Formula; Space group; System; Functional; Remark; Enthalpy of formation [eV/atom]
GaAlAsP; I2_12_12_1, #24; -; PET-OMAD-S (machine-learned potential); -; -0.4
ordered AlSe0.5S0.5; P-6m2, #187; P-6m2 ordered phase, 0% dissimilar pairs; rSCAN; doubtful: it includes the strain energy of another functional's geometry; -0.9
MgCu2ZnO4; Pm, #6; -; MACE-MPA-0 (machine-learned potential); -; -1.3
Ag3VO3; I-43m, #217; -; PBE+U; -; -0.9
CaPbNb2O6; P4/mmm, #123; -; GGA-PBE; doubtful: it includes the strain energy of another functional's geometry; -2.4
GeZnO2; P3m1; -; GGA-PBE; -; -1.0
Cs2Pb2F3Br3; Pmm2, #25; -; SevenNet-l3i5 (machine-learned potential); -; -1.9
Zn5S3SeTe; Imm2, #44; -; LDA; -; -0.8